Simulation summary

With DD-RSH-CAM, we obtain for an oxygen vacancy in fresnoite (Ba₂TiSi₂O₈) (site 2a at 0 0 0.78) (remark: further charges may be stable) an E_c − ε(+2/+1) of 3.60 eV and an E_c − ε(+1/0) of 2.05 eV.

Calculations on a neodymium dopant on a barium site in orthorhombic BaMgO₂ (space group Cmcm, No. 63) with r²SCAN with HSE06 band edges (remark: further charges may be stable; 4f levels left out) yield an E_c − ε(+1/0) of 0.49 eV.

With r²SCAN with HSE06 band edges, we obtain for a molybdenum dopant on an arsenic site in orthorhombic Mg₂AsN₃ (space group Cmc2₁, No. 36) an E_c − ε(0/−1) of 0.19 eV.

Calculations on an oxygen vacancy in monoclinic Li₂HfO₃ (space group C2/c, No. 15) (site 8f at 0.23 0.42 0.51) with r²SCAN with HSE06 band edges yield an E_c − ε(0/−1) of 0.24 eV.

Calculations on Nb on Zr's site in La4Zr3O12 (space group P1) (site 1a at 0.72 0.41 0.88) with HSE06 yield an E_c − ε(−2/−3) of 0.50 eV.

With DD-RSH-CAM, we obtain for an oxygen vacancy in monoclinic Ca₂V₂O₇ (space group C2/m, No. 12) (site 2c at 0 0 0.5) (remark: further charges may be stable) an E_c − ε(+2/+1) of 2.52 eV and an E_c − ε(+1/0) of 0.22 eV.

With DD-RSH-CAM, we obtain for an oxygen vacancy in tetragonal Sr₂MgWO₆ (space group I4/m, No. 87) (site 8h at 0.22 0.29 0) (remark: further charges may be stable) an E_c − ε(+1/0) of 1.25 eV.

Calculations on a titanium interstitial in orthorhombic BaTiO₃ (space group Amm2, No. 38) with r²SCAN with HSE06 band edges (remark: further charges may be stable; By its imaginary polar vibration the perfect crystal would distort at 0 K, and these numbers are for the undistorted form) yield an E_c − ε(+4/+3) of 1.24 eV and an E_c − ε(+3/+2) of 0.03 eV.